Simulation summary

Task: estimate the PBEsol result for rhombohedral KRhF6 (R-3).
Answer: net magnetization 0.25 μB/atom

Task: estimate the LDA result for tetragonal ScHfCo2 (P4/mmm).
Answer: net magnetization 0.00 μB/atom